wurtzite ZnO, Ba-on-Zn substitution, charge state 0, orientational average / r2SCAN + T-matrix and Boltzmann transport (remark: this method missed its lab check; may not be converged in the phonon mesh) / defect concentration n_d that lowers κ_L by 10% at 300 K: 4.9e+18 cm⁻³ / defect concentration n_d that lowers κ_L by 50% at 300 K: 1.2e+20 cm⁻³
4H-SiC [P6₃mc], H-on-C substitution, 4H phase, k site of the C sublattice, net charge -1, off-center relaxation of H, no phonon scattering by free electrons or holes, mean over directions / HSE06 (partly with r2SCAN force constants) + T-matrix and Boltzmann transport (remark: the same calculation in r2SCAN missed its lab check on dopants that give free carriers; the defect's scattering is probably a little low; from a small supercell, whose images affect the defect strongly; rough, as an atom is too loosely held to be harmonic) / defect concentration n_d that lowers κ_L by 10% at 300 K: 8.3e+17 cm⁻³ / defect concentration n_d that lowers κ_L by 50% at 300 K: 1.5e+19 cm⁻³
beta-Si₃N₄, interstitial P, charge state +2, 1 unpaired electron, free-carrier scattering neglected, directionally averaged / r2SCAN + T-matrix and Boltzmann transport (remark: this method missed its lab check on dopants that give free carriers; the defect's scattering is probably a little low; leaves out scattering by the defect's spin or reorientation; this method makes the pure crystal's conductivity far too high; a defect's relative effect may be much too large) / defect concentration n_d that lowers κ_L by 10% at 300 K: 7e+18 cm⁻³ / defect concentration n_d that lowers κ_L by 50% at 300 K: 1e+20 cm⁻³
zinc-blende ZnTe, P-on-Te substitution, charge state -1, free-carrier scattering neglected / HSE06 (partly with r2SCAN force constants) + T-matrix and Boltzmann transport (remark: the same calculation in r2SCAN missed its lab check on dopants that give free carriers; the defect's scattering is probably a little low) / defect concentration n_d that lowers κ_L by 10% at 300 K: 3.7e+19 cm⁻³ / defect concentration n_d that lowers κ_L by 50% at 300 K: 5.2e+20 cm⁻³